DFT results

Task: estimate the r²SCAN+rVV10 result for Li$_3$Cu$_3$P$_2$Se$_8$ (I$\bar{4}$3m).
Answer: volume 21.1 Å³/atom

Task: estimate the r²SCAN+U result for FeGa3O6 (P21/m).
Answer: volume 10.7 Å³/atom

Q: What does HSE06+D3 give for Li$_4$Sr$_2$BiSbI$_2$ (R3m)?
A: The volume is 27.9 Å³/atom.

Task: estimate the r²SCANh result for PdIn$_{14}$Ge$_6$S$_{28}$ (P$\bar{1}$).
Answer: volume 23.0 Å³/atom

Q: What does r2SCAN give for YNiSi (P6$_3$/mmc) (spin-unpolarized)?
A: The volume is 18.2 Å³/atom.

Task: estimate the r2SCAN result for PdPt$_4$SiSb (P4/mmm).
Answer: volume 16.0 Å³/atom

Task: estimate the r²SCAN+rVV10 result for K$_3$Sr$_{16}$Sm$_5$SbAsS$_{22}$ (P1).
Answer: volume 27.2 Å³/atom

Task: estimate the r²SCANh result for NaBiNiTeO$_6$ (P2$_1$).
Answer: volume 11.8 Å³/atom

Q: What does r²SCAN+rVV10 give for NaSiSe$_2$ (P2/m)?
A: The volume is 25.1 Å³/atom.

Q: What does r2SCAN give for Hf2N3 (Ia-3)?
A: The volume is 12.8 Å³/atom.

Q: What does r2SCAN give for Zr$_2$GeN (P6$_3$/mmc)?
A: The volume is 15.9 Å³/atom.

Task: estimate the r2SCAN result for In$_2$Ti$_6$N$_7$ (P6$_3$/mmc).
Answer: volume 11.5 Å³/atom